DFT results

Na3Sr2NbO6 (space group Fddd), neutral Nb vacancy
functional: DFT (r2SCAN)
change of the net moment by a vacancy: 3 μB

CsAcTe2 (space group P63/mmc), neutral Te vacancy
functional: r²SCAN+rVV10
change of the net moment by a vacancy: 0.00 μB

orthorhombic rubidium mercury cadmium telluride Rb2HgCd2Te4 (space group Ibam, No. 72), neutral Cd vacancy defect
functional: r²SCAN+rVV10
change of the net moment by a vacancy: 0.00 μB

monoclinic Sr3MgCdAs2Se2 (space group P2/m, No. 10), neutral Se vacancy defect
functional: r²SCAN+rVV10
change of the net moment by a vacancy: 0.00 μB